Simulation summary

Task: estimate the transition-state theory on HSE06-D3(BJ)//r2SCAN+rVV10 result for the reaction O-[C6H15Si]* + Hf(NMe2)4 → O-Hf(NMe2)3* + [C6H15Si]NMe2 (Hf(NMe2)4 = tetrakis(dimethylamido)hafnium) at a full inhibitor layer of butyl(dimethylamino)dimethylsilane (bound by SiMe2(nBu)(NMe2) + H* → SiC6H15* + C2H7N; 2.1 per nm²) on amorphous SiO2 with 4.1 OH per nm² (1.45 nm² cell, gas at 10 Pa) (remark: not checked against measurements; from a constrained structure, not a true saddle; one patch of a glass that a learned potential made; the slab has a lower form; the true top may be higher; with estimated vibrations).
Answer: log k (base 10, k in s⁻¹) for the surface reaction from the adsorbed state at 250 °C -9.8

Q: What does r2SCAN-D4//ωB97X-D3(BJ) give for the gas-phase dissociative ionization e⁻ + AlMe2(NH2) → AlMe2 + NH2⁺ + 2 e⁻ (remark: not checked against measurements)?
A: The thermodynamic energy threshold E_thr at 0 K is 15.52 eV.

Q: What does B2GP-PLYP-D3(BJ)//ωB97X-D3(BJ) give for the gas-phase dissociative ionization e⁻ + InHEt → InEt + H⁺ + 2 e⁻ (remark: not checked against measurements)?
A: The thermodynamic energy threshold E_thr at 0 K is 14.88 eV.

Q: What does transition-state theory on rev-vdW-DF2//r2SCAN+rVV10 (no better than guessing on published processes) give for the initial uptake of (2,4-dimethylpentadienyl)(ethylcyclopentadienyl)ruthenium after the inhibitor bis(dimethylamino)dimethylsilane (100 Pa; a full layer wherever it stays) on bare Cu(111) versus methylated amorphous SiO₂ (SiOCH model) with 2.8 Si-CH₃ per nm² and 1.4 OH per nm² (precursor pressure of 10 Pa) (remark: this method missed its lab check on sticking probabilities; first steps on ideal surfaces, not a film's selectivity; one patch of a glass that a learned potential made; the slab may have a lower form; this approach missed its lab check on selectivity; uptake on Cu(111) may be too high; uptake on SiOCH is rough)?
A: The log10 of the Cu(111)/SiOCH uptake rate ratio at 150 °C is 14.9, the log10 of the Cu(111)/SiOCH uptake rate ratio at 250 °C is 11.1 and the log10 of the Cu(111)/SiOCH uptake rate ratio at 350 °C is 9.1.